Simulation summary

With r2SCAN+SOC, we obtain for conduction-band electrons in CuZn3InS5 in P1 a highest power factor over relaxation time (300 K) of 1.7 ×10¹⁰ W/(m K² s), a highest power factor over relaxation time (600 K) of 4.6 ×10¹⁰ W/(m K² s) and a highest power factor over relaxation time (900 K) of 7.9 ×10¹⁰ W/(m K² s).

Calculations on valence-band holes in Na4TeO5 in P-1 with r2SCAN+SOC (remark: The holes are so heavy that they may hop rather than move in bands, which the calculation assumes) yield a highest power factor over relaxation time (300 K) of 5.9 ×10¹⁰ W/(m K² s), a highest power factor over relaxation time (600 K) of 6.1 ×10¹⁰ W/(m K² s) and a highest power factor over relaxation time (900 K) of 5.5 ×10¹⁰ W/(m K² s).

With HSE06+SOC, we obtain for valence-band holes in AgAlTeSe in I212121 a highest power factor over relaxation time (300 K) of 14 ×10¹⁰ W/(m K² s), a highest power factor over relaxation time (600 K) of 31 ×10¹⁰ W/(m K² s) and a highest power factor over relaxation time (900 K) of 41 ×10¹⁰ W/(m K² s).

Calculations on valence-band holes in trigonal lithium niobate with r2SCAN+SOC yield a highest power factor over relaxation time (300 K) of 29 ×10¹⁰ W/(m K² s), a highest power factor over relaxation time (600 K) of 38 ×10¹⁰ W/(m K² s) and a highest power factor over relaxation time (900 K) of 41 ×10¹⁰ W/(m K² s).